Calculated properties

| Crystal | Symmetry | Method | Result |
|---|---|---|---|
| K2TlVSe4 | I-42m | r2SCAN+rVV10 | calculated band gap 1.45 eV |
| La2Fe13Si4 | R3m | GGA-PBE | net moment 1.26 μB per atom |
| Y6Co2In | Immm | r²SCAN | net moment 0.04 μB per atom |
| Li2H4S3 | C2 | HSE | calculated band gap 4.63 eV |